DFT results

Ru4 cluster on defective freestanding 1L-MoS₂, with 1 of every 16 top-face S atoms missing, most stable flat-lying geometry | r²SCAN+rVV10 | min. d(Ru–Ru), intracluster: 2.40 Å | minimum distance to surface S atoms: 2.16 Å | net atomic charge summed over the cluster, Bader method: 0.74 e | Hirshfeld net spin population N↑ − N↓ of the cluster: 3.6 Bohr magnetons | binding energy of the cluster to the surface, relative to the free cluster in the same frozen geometry (positive if bound): 8.12 eV
+2 charged peroxide defect (self-trapped holes) in amorphous In₂O₃, on atoms within a few Å of an O site at the VBM, initial O–In bond lengths 2.05, 2.07 and 2.08 Å | HSE06 (remark: a learned potential made the glass; not checked against measurements, and a related check on crystals missed; one site in one model; includes a lasting rearrangement of the glass) | transition level (2+/0) below Ec: 1.09 eV | transition level (2+/0) above Ev: 0.95 eV
low-density a-InGaZnO₄ (ρ = 5.24 g/cm³), O atom (bonded to 1 In and 2 Ga at 1.84 to 2.11 Å) (the lower in coupling of 2 such), defect-free, melt-quenched sample 1 | HSE06 on r²SCAN geometries (remark: such values missed their lab check; a learned potential made the glass) | C_Q (e²qQ/h) of ¹⁷O: -5.14 MHz
beta-silicon nitride [P6₃/m], V_Si-C_Si, charge -4, C1 symmetry, atom: the defect's C, with 3 N as neighbours | r2SCAN (remark: the structure may be metastable in r2SCAN; further local modes may be missing) | highest single-atom vibrational wavenumber with all other atoms frozen: 1291 cm-1 | single-atom vibrational frequency along the axis of intermediate stiffness with all other atoms frozen: 719 cm-1 | single-atom vibrational frequency in the softest direction with all other atoms frozen: 604 cm-1
hydroxylated β-Ga₂O₃(010) surface (initially 5.8 terminal OH nm⁻² and 5.8 bridging OH nm⁻²) at an adsorbed HF coverage of 4.4 nm⁻², removal of one surface atom as H2O(g), cell area 1.37 nm² | RPBE//r²SCAN+rVV10 (remark: not checked against measurements; an upper bound) | removal energy of the most easily removed site found, with surface species providing any ligands: 0.57 eV
gaseous SiHEt, name: ethylhydridosilicon | binary-encounter-Bethe (BEB) theory on Hartree-Fock orbitals with an ωB97M-V threshold (remark: not checked against measurements) | total electron impact ionisation cross-section at 10 eV: 0.469 Å² | total electron impact ionisation cross-section at 12 eV: 1.13 Å² | total electron impact ionisation cross-section at 15 eV: 2.28 Å² | total electron impact ionisation cross-section at 20 eV: 4.49 Å² | total electron impact ionisation cross-section at 30 eV: 7.47 Å² | total electron impact ionisation cross-section at 50 eV: 9.54 Å²
clean germanium (001) surface with a 2×1 reconstruction, reaction Ge2H6(g) → GeH3* + GeH3* (dissociative adsorption; the two halves go to facing atoms of two dimer rows) at whichever two nearby dimer atoms give the lowest path (bare Ge and bare Ge), surface supercell of 2.56 nm² | transition-state theory on r²SCAN+rVV10 (remark: this method missed its lab check on barriers) | log rate (base 10, s⁻¹ per free site) with the gas at 1 Torr as the initial state, at 300 °C: 1.1 | log rate (base 10, s⁻¹ per free site) with the gas at 1 Torr as the initial state, at 400 °C: 1.2 | log rate (base 10, s⁻¹ per free site) with the gas at 1 Torr as the initial state, at 500 °C: 1.2 | log₁₀ of the first-order rate constant for reaction from the adsorbed state, in s⁻¹, at 300 °C: 7.1 | log₁₀ of the first-order rate constant for reaction from the adsorbed state, in s⁻¹, at 400 °C: 7.9 | log₁₀ of the first-order rate constant for reaction from the adsorbed state, in s⁻¹, at 500 °C: 8.4
nitrogen-deficient layered hexagonal Al₀.₇₅Sc₀.₂₅N (no buckling allowed) with Mg at a cation fraction of 12.5% compensated by vacancies at 4.17% of the nitrogen positions, relaxed lattice parameters and positions (zero stress), one Al₃₀Sc₁₂Mg₆N₄₆ SQS, no configurational averaging | r2SCAN (remark: not checked against measurements) | energy above the wurtzite phase: 53.9 meV per formula unit
rutile germanium dioxide, Si_Ge, direction-averaged value for charge-neutral defects | r²SCAN + T-matrix and Boltzmann transport (remark: this method missed its lab check) | κL at 300 K with 1 × 10¹⁷ defects/cm³: 53.5 W m-1 K-1 | lattice component of the thermal conductivity at 300 K with 1 × 10¹⁸ defects per cm³: 53.5 W m-1 K-1 | 300 K lattice thermal conductivity at a defect density of 1E19 cm-3: 53.1 W m-1 K-1 | κ_latt(300 K) at a defect concentration of 1×10²⁰ cm⁻³: 49.6 W m-1 K-1 | lattice thermal conductivity at 300 K for a defect concentration of 1 × 10²¹ cm⁻³: 35.2 W m-1 K-1
BF₃ on the fully Si–H terminated Si(110) surface, not dissociated, surface concentration 0.80E14 cm-2 | rev-vdW-DF2//r²SCAN+rVV10 (remark: not checked against measurements) | adsorption energy (negative if bound): -0.16 eV
bare W(110), reaction Hf(NMe2)4 → C8H23HfN4* + H* (by C-H scission; Hf(NMe2)4 = tetrakis(dimethylamido)hafnium) at a full inhibitor layer of methanethiol (bound by MeSH → CH3S* + ½ H2; 8.1 per nm²), 1.48 nm² cell, gas at 10 Pa | transition-state theory on rev-vdW-DF2//r²SCAN+rVV10 (remark: not checked against measurements; a product has no bond to the surface, and might desorb; with estimated vibrations) | log10(k_rev/s⁻¹) at 250 °C: -2.9
aqueous [Ag(C2H4NO2)(H2O)2], T-shaped, singlet, ligand bound by 1 amine N; ligand, in any protonation state: glycinate | B3LYP-D4/C-PCM with 12 explicit outer waters | mean length of the Ag–N bonds to the ligand's amine donors: 2.173 Å | mean Ag–O(water) bond distance: 2.465 Å | number of solute–outer water hydrogen bonds with the solute as donor: 4 | number of hydrogen bonds donated to the solute by outer-shell water molecules: 6
gaseous AlMe(NH2), name: amido(methyl)aluminium | ωB97M-V//ωB97X-D3(BJ) | energy of the relaxed cation relative to the cation at the neutral geometry: -0.92 eV | energy change of the anion on relaxation from the neutral geometry: -0.26 eV
ZnO (wurtzite), Li content 8.33% and Ga content 8.33% of cation sites, stress-free, Zn₄₀Li₄Ga₄O₄₈ SQS supercell, one configuration, monodomain | PBEsol (remark: the same calculation in r2SCAN+rVV10 missed its lab check) | piezoelectric coefficient d33: 12.6 pm/V | piezoelectric coefficient d31: -6.1 pm/V | piezoelectric coefficient d15: -13.0 pm/V | d33,f of a substrate-clamped film along the c axis: 6.44 pm/V
amorphous carbon-doped silicon oxide (SiCOH) with a methyl/Si molar ratio of unity (represented by Si₂₂C₂₂O₃₃H₆₆), reaction Si-CH3 + HCl → Si-Cl + CH4 of one molecule with one Si-CH3 bond, at one 1.85 Å bond picked for a low product, with the attacked Si bonded to 2 O and 2 C, and the leaving C to 3 H and 1 Si at angles of 110°, 111° and 112° to the bond, before the molecule comes | r²SCAN+rVV10 (remark: the glass is a bond-switching model) | partial charge of the attacked silicon from Bader analysis: 3.05 e | partial charge (Bader) on the leaving C: -0.74 e
gaseous WCl5(NHMe), name: pentachloro(methylamido)tungsten | PBE0-D3(BJ)//ωB97X-D3(BJ) (remark: not checked against measurements) | ionisation energy (vertical): 9.71 eV | VEA: 3.39 eV | adiabatic EA: 3.63 eV | anion vertical detachment energy: 3.79 eV
gas-phase reaction BiH2(NiPr2) → BiH3 + iPrN=CMe2 | PBE0-D3(BJ) | absolute value of the TS imaginary frequency: 988 cm-1 | RTS(C-H) for bond breaking: 1.824 Å | RTS(Bi-N) for bond breaking: 2.363 Å | internuclear distance of the partially formed Bi-H bond in the activated complex: 2.096 Å
alpha-quartz SiO2 [P3221], Pb on Si's site | DD-RSH-CAM (remark: a further charge may be stable) | lower end of the stable charge-state range: -2 e
free-standing (001) slab of nonpolar orthorhombic (Pbcn) ZrO₂ with 5 cation layers, clean slab, indexed to a 5.0 × 5.6 × 5.2 Å bulk cell | one-shot HSE06 on r²SCAN+rVV10 orbitals and geometries (remark: not checked against measurements) | parent bulk phase energy with the monoclinic (P21/c) bulk set to zero: 108.6 meV per cation
reaction of gaseous Ti(C₆H₆)₂ with 4 SiHCl₃(g) to give solid TiSi₂, 2 C₆H₆(g), 2 SiCl₄(g) and 4 HCl(g) | optB88-vdW//rev-vdW-DF2 (remark: this method missed its lab check, putting depositions too far uphill) | electronic contribution to the reaction energy: 1.82 eV | reaction free energy at 200 °C with each gas at 1 bar: 0.11 eV | reaction free energy at 300 °C with each gas at 1 bar: -0.24 eV | reaction free energy at 400 °C with each gas at 1 bar: -0.58 eV
amorphous Ga-Zn-O with Ga:Zn = 5:1, H atom (neighbours Ga at 1.62 Å (which has 3 O), Zn at 1.79 Å (3 O); nearest O at 2.58 and 2.61 Å) at an O vacancy holding one H (charge 0; as H on metal; the missing O was bonded to 2 Ga and 1 Zn; nearest metals Ga at 1.8 Å, Ga at 2.0 Å, Zn at 2.4 Å, Ga at 3.1 Å and Ga at 3.1 Å) | LAK on r²SCAN geometries (remark: a learned potential made the glass; this form is never the stable one in HSE06) | s contribution to the local spin moment in the PAW sphere: 0.002 electrons
amorphous indium gallium zinc oxide with an atomic ratio of In:Ga:Zn = 5:1:3, O atom (bonded to 3 In at 2.11 to 2.31 Å), defect-free, melt-quenched sample 1 | LAK on r²SCAN geometries (remark: such values missed their lab check; a learned potential made the glass) | C_Q (e²qQ/h) of ¹⁷O: -2.72 MHz
amorphous In-Ga-Zn oxide (In:Ga:Zn = 5:1:6), In atom (bonded to 6 O at 2.09 to 2.44 Å), defect-free, quenched sample 3 | r2SCAN (remark: such values missed their lab check, which had only other elements; a learned potential made the glass; the sign means little, as η is near 1) | QCC C_Q for In-115: 267 MHz | EFG asymmetry parameter η: 0.96
an isolated pair of neutral Ne and Si atoms, lowest electronic state found, relative to the separate atoms | scalar-relativistic LDA (remark: not checked against measurements) | potential energy of interaction with the atoms 0.8 Å apart: 84.48 eV | potential energy of interaction with the atoms 0.9 Å apart: 49.21 eV | potential energy of interaction with the atoms 1 Å apart: 29.19 eV | potential energy of interaction with the atoms 1.1 Å apart: 17.69 eV | potential energy of interaction with the atoms 1.2 Å apart: 10.96 eV | potential energy of interaction with the atoms 1.3 Å apart: 6.945 eV